DFT results

[PBEsol] intermetallic Mn2Fe3Co3 (#25), uniaxial [100] strain of +2.4% (remark: doubtful): density of states N(E) averaged over approximately E_F ± 0.2 eV = 1.252 states/eV per atom, spin polarisation in the vicinity of the Fermi level = 16.73 %, maximum atom-resolved spin moment = 1.721 μ_B, strain energy = 6.501 meV atom⁻¹, uniaxial tensile stress (negative in compression) = 8.632 GPa